Simulation summary

CrAs (P63/mmc), (0001) surface, ending in half a plane of As over Cr | r2SCAN meta-GGA | tensile surface stress averaged over directions 0.5 N/m
MgHg2Te3 (Cc, No. 9), (010) slab, top layer MgHgTe2, then Hg2Te2 | r²SCAN+rVV10 | tensile surface stress averaged over directions 0.4 N/m
Hf4NiP (P4/mcc, No. 124), (101) slab, top layer 2 Hf, then NiP | r2SCAN meta-GGA | tensile surface stress averaged over directions 2.4 N/m
C12H12Cl4Cu2N6 (C2/c, No. 15), (001) slab, top layer H, then CH, H (out of CuH), C (out of C2H), C, Cl, N, C, CH (out of C2H), Cu (out of CuH), C and NH2Cl | r²SCAN+rVV10 | tensile surface stress averaged over directions 0.3 N/m